With r2SCAN, we obtain for the B_Si substitutional defect at the (112) symmetric [1-10]-tilt grain boundary in C11b MoSi₂ (preferred segregation site, areal solute density 1/0.82 nm⁻²) a distance from the B solute to the nearest Si atom of 2.08 Å, a distance from the B solute to the nearest Mo atom of 2.24 Å, a net atomic charge of the B solute (Bader) of -0.97 e and a volume of the Voronoi polyhedron around the B solute of 13.1 Å³.